Computed values

Formula  Symmetry  Theory  Volume per atom [Å³ per atom]
Ca2Mg(AsO4)2·2H2O  P21/c  r2SCAN  10.6
orthorhombic Ge4Pd4Zr3  Immm, #71  r2SCAN  17.0